Calculated properties

HSE06 run on O on N's site with added H near the interface of pseudomorphic Al0.25Ga0.75N on GaN(0001), 3.4 Å into the Al0.25Ga0.75N from interface 1, the Ga face, (0001), of GaN against Al0.25Ga0.75N (remark: one site in one model; its depth differs with its charge; not checked against measurements) finished: H binding energy E_b (free-atom reference, E_F at the GaN VBM, positive = bound) = 2.76 eV, E_b vs. free H atom (E_F = E_v + E_g/2 in GaN, > 0 if bound) = 1.15 eV
HSE06 run on V_O–H complex near the a-La2O3/a-SiO2 interface, 6.1 Å into the a-La2O3 from interface 1 (remark: one site in one model; includes a wider rearrangement of the stack; not checked against measurements) finished: detachment energy of hydrogen as a free atom, with the charge state staying at +1 = 3.36 eV, H binding energy with E_F at the conduction band edge of a-La2O3 (free-atom reference, positive = bound) = 1.80 eV